Calculated properties

rhombohedral C2Ta2V in R-3m was studied in LDA (remark: doubtful: it includes the strain energy of another functional's geometry), where its E_form equals -0.63 eV atom⁻¹.

Within MACE-MPA-0+D3(BJ) (machine-learned potential), monoclinic ordered Ca0.5Sr0.5O2 in C2/m is found to have an E_form of -2.19 eV atom⁻¹.

hexagonal NbS4Sb in P-6m2 was studied in PBE+D3(BJ), where its E_form equals -0.56 eV atom⁻¹.

tetragonal ordered AgCl0.75Br0.25 in P4/mmm was studied in LDA (remark: doubtful: it includes the strain energy of another functional's geometry), where its E_form equals -0.34 eV atom⁻¹.

Within r2SCAN+rVV10, trigonal C2SiTi in P3m1 is found to have an E_form of -0.24 eV atom⁻¹.

hexagonal NbO4W in P-6m2 was studied in PBE+D3(BJ), where its E_form equals -2.06 eV atom⁻¹.

Sc5C3N in P63mc was studied in PBEsol, where its E_form equals -0.66 eV atom⁻¹.

Within MACE-MPA-0 (machine-learned potential), tetragonal FeMn2Ni4Pt in P4mm is found to have an E_form of -0.07 eV atom⁻¹.

Within MACE-MPA-0 (machine-learned potential), GaAlAs2 in Cm is found to have an E_form of -0.42 eV atom⁻¹.

Within PBEsol, tetragonal IP2S4Sc in P4/mmm is found to have an E_form of -0.54 eV atom⁻¹.

Within PET-OMat-S (machine-learned potential), hexagonal N3Ta2V in P-6 is found to have an E_form of -1.07 eV atom⁻¹.

tetragonal AlPSr in P4/nmm was studied in PBE, where its E_form equals -0.64 eV atom⁻¹.